{"compound": "C2HN3PbS", "space_group": "Pbca", "method": "r2SCAN shifted to the HSE06 gap+SOC", "refractive index at 589 nm for light polarized along a": 2.28, "refractive index nb at 589 nm": 2.29, "real part of the refractive index for E ∥ c at 589 nm": 2.45}
{"compound": "F6IrK2Na", "space_group": "I4/m", "method": "r2SCAN", "formation energy per atom [eV/atom]": -2.54}
{"compound": "CdZnMnTe3", "space_group": "Imm2", "method": "r2SCAN+rVV10", "Mn spin moment magnitude (with SOC) [μB]": 4.32}
{"compound": "InO3Y", "space_group": "R-3c", "method": "r2SCAN shifted to the HSE06 gap", "n(E ⊥ c) at 589 nm": 2.06, "real part of the refractive index for E ∥ c at 589 nm": 1.96}
{"compound": "Li3AmBr6", "space_group": "C2", "method": "r2SCAN+rVV10", "average Bader volume per Li atom [Å^3]": 3.9, "average Bader volume per Am atom [Å^3]": 20.5, "average Bader volume per Br atom [Å^3]": 38.2}
{"compound": "C24H26N4O14", "space_group": "P-1", "method": "r2SCAN+rVV10", "formation energy per atom [eV/atom]": -0.40}
{"compound": "I6KLuRb2", "space_group": "Fm-3m", "method": "r2SCAN+rVV10", "mean net atomic charge of Rb from Bader analysis [e]": 0.91, "mean net atomic charge of K from Bader analysis [e]": 0.80, "mean net atomic charge of Lu from Bader analysis [e]": 1.93, "mean net atomic charge of I from Bader analysis [e]": -0.76}
{"compound": "F9HgK3Ni2", "space_group": "P-3m1", "method": "r2SCAN+U", "Ni spin moment magnitude (with SOC) [μB]": 1.73}
{"compound": "AlIr2Mn", "space_group": "P4/mmm", "method": "r2SCAN", "mean net atomic charge of Ir from Bader analysis [e]": -1.61, "mean net atomic charge of Mn from Bader analysis [e]": 0.96, "mean net atomic charge of Al from Bader analysis [e]": 2.27}
{"compound": "AgMg5Rh", "space_group": "P4/mmm", "method": "r2SCAN", "C11 [GPa]": 106, "C12 [GPa]": 26.3, "C13 [GPa]": 49.7, "C33 [GPa]": 79.2, "C44 [GPa]": 29.4, "C66 [GPa]": 19.3}
{"compound": "K3NdS6Sm2", "space_group": "C2/m", "method": "r2SCAN+rVV10", "mean atomic volume [Å³ per atom]": 26.9}
{"compound": "C2H4N6O2", "space_group": "C2/c", "method": "r2SCAN+rVV10", "formation energy relative to the convex hull [meV atom⁻¹]": 500, "crystal binding energy relative to isolated atoms [eV/atom]": 4.24, "theoretical density [g/cc]": 1.81}
{"compound": "Cl5Na2Ni", "space_group": "P21/m", "method": "r2SCAN+U+rVV10", "electron effective mass along the b axis [m0]": 1.1, "conduction-band effective mass along the [101] axis [m0]": 5.3}
{"compound": "As4Ba3H2O14", "space_group": "C2/c", "method": "r2SCAN", "mean net atomic charge of Ba from Bader analysis [e]": 1.70, "mean net atomic charge of H from Bader analysis [e]": 0.65, "mean net atomic charge of As from Bader analysis [e]": 2.78, "mean net atomic charge of O from Bader analysis [e]": -1.25}
{"compound": "Co3O8Yb2", "space_group": "C2", "method": "HSE06", "calculated Eg (direct) [eV]": 2.52}
{"compound": "AlGa4Rh", "space_group": "I4/mcm", "method": "r2SCAN", "ħω_p [eV]": 4.01, "√⟨v_F²⟩ [×10⁵ m/s]": 4.99, "ρ0λ product [×10⁻¹⁶ Ω m²]": 16.5, "minimum plasma energy ħω_p [eV]": 3.56, "largest principal plasma frequency [eV]": 4.79, "resistivity scaling figure of merit ρλ for the best axis [×10⁻¹⁶ Ω m²]": 12.0}